When LuYCl6 in #5 is calculated with DFT-LDA (remark: doubtful: it includes the strain energy of another functional's geometry), the mixing enthalpy with respect to C2/m YCl3 and C2/m LuCl3 is 0.117 meV per atom.